{"formula": "Be4AgPd", "sg": "F-43m", "xc": "GGA-PBEsol", "average volume per atom [Å³/atom]": 10.2}
{"formula": "NbBi2LiO6", "sg": "R3", "xc": "r²SCAN", "average volume per atom [Å³/atom]": 13.4}
{"formula": "NaLiZnSe2", "sg": "Amm2", "xc": "r²SCAN", "average volume per atom [Å³/atom]": 21.8}
{"formula": "Al2Tc3MoB4", "sg": "Pmm2", "xc": "r²SCAN", "average volume per atom [Å³/atom]": 10.9}